Simulation summary

2H-WS2 (P63/mmc), (0001) in-plane biaxial strain of +3% / optB88-vdW / electron band mass 0.45 m₀
Cs1 La1 Mo1 O5 (P4/nmm), pressurized to 6 GPa / PBEsol (remark: doubtful) / electron band mass 5.00 m₀
Mg6 S5 Se1 (P3m1), (10-10) in-plane biaxial strain of +2% / LDA / electron band mass 0.22 m₀
O5 V2 (Cm), using the Ta2O5 cell parameters / WC (remark: doubtful) / electron band mass 3.64 m₀
Al2 Ba1 O6 Zr1 (P4/mmm) / PBE / electron band mass 0.63 m₀
Al5 In1 P6 (P31m) / optB88-vdW (remark: doubtful) / electron band mass 0.33 m₀
Al1 Ga1 N3 Y1 (Cm), ε_[100] = +1.5%, uniaxial / PBEsol / electron band mass 0.66 m₀
Ba3 O9 Ti2 Zr1 (Cmm2), pressurized to 5 GPa / PBEsol / electron band mass 0.58 m₀